First-principles data

Formula	System	Theory	Remark	Arrhenius activation energy of the surface reaction starting from the adsorbed state at 250 °C [eV]	log10 of the attempt frequency for reaction from the adsorbed state in s⁻¹ at 250 °C	log10(k/s⁻¹) from the adsorbed state at 250 °C
non-crystalline SiO2 with 4.1 surface OH groups per square nanometer	reaction O-H* + Si(NCO)4 → O-Si(NCO)3* + HNCO, 1.45 nm² cell, gas at 10 Pa	transition-state theory on r2SCAN+rVV10	this method missed its lab check on sticking probabilities; one patch of a glass that a learned potential made; the adsorbed and transition states count from slightly different forms of the surface; the slab has a lower form	1.22	12.1	0.4